In2SbSe5 (P-3m1)
functional: r2SCAN+rVV10
density: 5.59 g/cm³
energy above competing phases: 73 meV/atom
cohesive energy: 3.14 eV/atom

potassium samarium antimonide K3SmSb2 (No. 72)
functional: HSEsol
remark: 4f moments left out
net magnetic moment: 0.00 μB per atom

intermetallic Fe9Sn (No. 87)
functional: DFT-r2SCAN
largest atomic moment: 2.89 μB
magnetisation: 2.19 T
size of the spin polarisation at Fermi level: 31 %
lead of parallel spins over the best other order: 40 meV per magnetic atom

copper molybdenum telluride Cu2MoTe5 (No. 3)
functional: r2SCAN+rVV10
volume: 30.1 Å³ per atom

intermetallic CaMoFe (No. 59)
functional: DFT-r2SCAN
volume: 23.5 Å³ per atom

pyrite-type platinum pernitride
functional: derived from G₀W₀@HSE06
widening of HSE06's gap by G0W0: 0.04 eV

Cs5Ag5ZnAs4 (P21/m)
functional: DFT-HSE06
theoretical least direct gap: 2.07 eV

barium cobalt arsenide Ba2CoAs2 (No. 72)
functional: DFT-r2SCAN
largest atomic moment: 2.07 μB
magnetisation: 0.00 T
lead of parallel spins over the best other order: -55 meV per magnetic atom